{"compound": "monoclinic O6Sr2TiZr", "space_group": "C2/m, #12", "system": "+0.8% equibiaxial strain in (001)", "method": "r2SCAN", "theoretical smallest direct gap [eV]": 3.084}
{"compound": "LiAlS2", "space_group": "P63/mmc", "method": "mBEEF", "theoretical smallest direct gap [eV]": 3.113}
{"compound": "MgAgAs-type GePtTi", "system": "-1.5% equibiaxial strain in (110)", "method": "HSE06", "theoretical smallest direct gap [eV]": 2.503}
{"compound": "hexagonal Cl2ILi", "space_group": "P63/mmc, #194", "method": "GAM", "theoretical smallest direct gap [eV]": 0.924}
{"compound": "EuMnSbF", "space_group": "Pmmn", "method": "HSE06", "theoretical smallest direct gap [eV]": 1.214, "largest spin moment on one atom [μB]": 6.705}
{"compound": "orthorhombic Cd2GaN4P", "space_group": "Pmn21, #31", "system": "using the Cd2InPN4 cell parameters", "method": "HSE06", "theoretical smallest direct gap [eV]": 1.680}
{"compound": "tetragonal AlGa2InP4", "space_group": "I-4, #82", "method": "r2SCAN+rVV10", "theoretical smallest direct gap [eV]": 1.954}
{"compound": "InGa5Te3Se3", "space_group": "Cm", "system": "-2% uniaxial strain along [010]", "method": "HSE06+D3(BJ)", "theoretical smallest direct gap [eV]": 1.747, "energy relative to the unstrained cell [meV/atom]": 2.603, "uniaxial stress, positive in tension [GPa]": -1.589}
{"compound": "monoclinic BiSbTe5", "space_group": "Cm, #8", "system": "-3% [010] uniaxial strain", "method": "GW (G0W0@PBEsol)", "theoretical smallest direct gap [eV]": 1.017}
{"compound": "rhombohedral MgN2Ti", "space_group": "R-3m, #166", "method": "B1WC", "theoretical smallest direct gap [eV]": 2.598}
{"compound": "rhombohedral Cd4PbSTe4", "space_group": "R3m, #160", "system": "using the Cd4HgSTe4 cell parameters", "method": "TASK", "theoretical smallest direct gap [eV]": 1.882}
{"compound": "hexagonal AsBGaN", "space_group": "P-6m2, #187", "method": "r2SCAN+D3(BJ)", "theoretical smallest direct gap [eV]": 0.495}